Computed values

1. V<sub>2</sub>CrGaO<sub>6</sub> [R3], Ni<sub>V</sub> defect (site 1 of 2), 1/8 substitution: r²SCAN total spin moment per cell 3 Bohr magnetons, maximum atom-resolved spin moment 2.485 Bohr magnetons
2. CoPt<sub>3</sub>Al<sub>4</sub> [R3]: PET-OMat-S (machine-learned potential) formation energy -0.89 eV/atom
3. Mg4NiO5 [C2/m], (100) surface, 17.1 Å film: vdW-DF2 (remark: doubtful: it includes the strain energy of another functional's geometry) surface energy γ 3.12 J/m^2
4. Mg<sub>3</sub>PtPd<sub>2</sub>(101) slab [P4/mmm], film thickness 11.5 Å: r²SCAN surface energy γ 1.56 J/m^2
5. TiMo6 [Fmmm], (100) surface, 4.7 Å film: DFT-LDA work function 4.23 eV
6. HfVGaN [P-3m1]: GGA-PBEsol D(E) averaged from about 0.4 eV below to about 0.4 eV above E<sub>F</sub> 0.533 states/eV per atom
7. LaIrIn<sub>4</sub> [Pmma], V<sub>Ir</sub>[0] defect, 24-atom supercell, elemental reference states: GGA-PBEsol ΔE<sub>f</sub> 1.21 eV
8. V<sub>3</sub>PdN [R-3m], S<sub>N</sub> defect, 1/7 substitution: HSE12s (remark: doubtful: the cells may differ in a second way, such as a distortion that only some of them made, so their differences needn't come from the stated change) D(E) averaged from about 0.4 eV below to about 0.4 eV above E<sub>F</sub> 0.485 states/eV per atom
9. Au<sub>4</sub>InBiSb<sub>2</sub> [I4/mmm], As<sub>Bi</sub> defect, 1/4 substitution: r²SCAN lattice parameter a 5.716 angstrom, lattice parameter c 11.39 angstrom, ⟨d⟩ from the doped site to its 6 NNs 2.726 angstrom, relative variation of the volume per atom -1.712 %
10. CaCoPdGe<sub>2</sub> [I-4m2], V<sub>Ge</sub>[0] defect, 25 atoms/cell: HISS D(E) averaged from about 0.4 eV below to about 0.4 eV above E<sub>F</sub> 0.323 states/eV per atom, spin polarisation near the Fermi level 10.13 %, total spin moment per cell 8.277 Bohr magnetons, maximum atom-resolved spin moment 1.890 Bohr magnetons
11. Zr<sub>3</sub>Mo<sub>3</sub>N<sub>4</sub> [R32], Ta<sub>Zr</sub> defect, 1/12 substitution: HSE D(E) averaged from about 0.4 eV below to about 0.4 eV above E<sub>F</sub> 0.381 states/eV per atom
12. SiO2 [Cmc21], H substituting for O (site 2 of 5), 1 in 16: r2SCANh theoretical widest DOS gap near the Fermi level E<sub>F</sub> 4.056 eV, theoretical gap between the highest occupied and lowest unoccupied levels 2.409 eV, total spin moment per cell 1 Bohr magnetons, maximum atom-resolved spin moment 0.100 Bohr magnetons; vs expt.: undoped SiO2 (phase not stated): band gap = 9.0 eV (indirect)
13. Pd<sub>7</sub>InSb<sub>2</sub>As<sub>2</sub>(100) slab [C2/m], film thickness 8.1 Å: r2SCAN+D3(BJ)-ATM surface energy γ 1.16 J/m^2
14. RuCuAl<sub>3</sub> [I4mm], Al<sub>Ru</sub>[0] defect, 25 atoms/cell: GGA-PBEsol D(E) averaged from about 0.4 eV below to about 0.4 eV above E<sub>F</sub> 0.280 states/eV per atom
15. LuAuIn(10-10) slab [P-62m], film thickness 20.0 Å: HSE (remark: doubtful: it includes the strain energy of another functional's geometry) surface energy γ 1.37 J/m^2
16. nickel dioxide (NiO<sub>2</sub>), F<sub>O</sub> defect in a sheet, 1/24 substitution: r²SCAN (remark: doubtful: differences from other cells or methods may come from unequal k-meshes, smearings or other settings) maximum atom-resolved spin moment 0.344 Bohr magnetons
17. SrPdIn<sub>4</sub> [Cmcm]: HSE θ<sub>D</sub> from elastic constants 222.9 K
18. Cr4InAlC2 [P-6m2], neutral Cr-on-In antisite, 32-atom cell: GGA-PBEsol (remark: doubtful) D(E) averaged from about 0.4 eV below to about 0.4 eV above E<sub>F</sub> 0.858 states/eV per atom, total spin moment per cell 0.058 Bohr magnetons, maximum atom-resolved spin moment 2.754 Bohr magnetons, spin polarisation near the Fermi level -3.55 %
19. Ba<sub>2</sub>PtPdGa<sub>6</sub> [R-3m]: rev-vdW-DF2 D(E) averaged from about 0.4 eV below to about 0.4 eV above E<sub>F</sub> 0.310 states/eV per atom
20. LaCoIrGe2 [I-4m2], (100) surface, 8.2 Å film: r²SCAN mean nearest-neighbour distance 2.481 angstrom, vertical distance between the film's topmost and bottommost nuclei 6.814 angstrom, smallest interatomic separation 2.267 angstrom
21. Y<sub>4</sub>Al<sub>3</sub>Zn<sub>3</sub> [Amm2]: PET-MAD-S 1.6 (machine-learned potential) volume per atom 21.9 Å^3/atom
22. ZrPdAg [P4/nmm], Mo<sub>Zr</sub> defect, 1/8 substitution: HSE D(E) averaged from about 0.4 eV below to about 0.4 eV above E<sub>F</sub> 0.336 states/eV per atom
23. ZrRhCuIn(110) slab [F-43m], film thickness 11.3 Å: r²SCAN surface energy γ 1.54 J/m^2
24. enargite Cu<sub>3</sub>AsS<sub>4</sub>, Sn<sub>Cu</sub> defect (site 2 of 2), 1/12 substitution: r²SCAN (remark: doubtful: it includes the strain energy of another functional's geometry) substitution energy 1.27 eV